Simulation summary

ferroelectric orthorhombic HfO2, N-on-O substitution, charge +2, spin 1/2, on the O site with 3 Hf at a mean 2.10 Å, about C1 symmetry, nucleus: Hf with 7 O at 2.08 to 2.28 Å, 3.08 Å from the atom with the most spin by r²SCAN on HSE06 geometries (remark: the electron may be partly the host's own; the isotropic part lacks core polarization) => ¹⁷⁷Hf isotropic hyperfine parameter a_iso 22.5 MHz, ¹⁷⁷Hf anisotropic hyperfine parameter b (A∥ = a + 2b) 2.39 MHz